Calculations on TiAg3Se4 (P-43m) with MACE-MPA-0 (machine-learned potential) yield an average volume per atom of 31 Å³ per atom.
With PBEsol+D3(BJ), we obtain for CsInF2Cl2 (P4/mmm) an average volume per atom of 24 Å³ per atom.
Calculations on SrIrAs (P63/mmc) with PET-OMat-S (machine-learned potential) yield an average volume per atom of 24 Å³ per atom.
Calculations on indium bismuth sulfide (InBiS2) (C2/m) with r2SCAN yield an average volume per atom of 26 Å³ per atom.